## 0.781 at.% Mg-substituted Ge (Fd-3m, impurity density 3.4×10²⁰ cm⁻³), neutral dopants in a periodic supercell, undoped r2SCAN lattice parameters, without SOC, CBM taken at L
TASK on r2SCAN geometries results
remark: not checked against measurements
number of valence-band holes per acceptor: 2

## AlSb (F-43m) with Mg on 3.12% of the Al sites (5.4×10²⁰ cm⁻³), periodic array of neutral dopants, at the undoped r2SCAN+rVV10 lattice, no spin-orbit coupling
HSE06 on r2SCAN geometries results
remark: not checked against measurements
number of valence-band holes per acceptor: 1
computed E_C − E_V of the undoped host: 1.739 eV

## Zn-doped AlAs (F-43m, 6.25% of Al sites substituted, 1.4×10²¹ cm⁻³), neutral dopants in a periodic supercell, undoped r2SCAN lattice parameters, without SOC
LAK on r2SCAN geometries results
remark: not checked against measurements
number of valence-band holes per acceptor: 1

## 2H-MoS2 (P63/mmc) with Nb on 3.12% of the Mo sites (5.8×10²⁰ cm⁻³), bulk layered crystal, periodic array of neutral dopants, at the undoped r2SCAN+rVV10 lattice, no spin-orbit coupling
LAK on r2SCAN+rVV10 geometries results
remark: not checked against measurements
number of valence-band holes per acceptor: 1